Calculated properties

DFT-r2SCAN gives La4YMg5 in #123 (remark: metallic, and in good metals electrons carry most of the heat) a ratio of bulk to shear moduli (K/G) of 1.71, a longitudinal wave velocity of 3.87 km s⁻¹, a vt of 2.22 km s⁻¹, an average sound velocity of 2.47 km s⁻¹, a θ_Debye of 235 K and a lower limit of lattice thermal conductivity of 0.47 W/(m·K).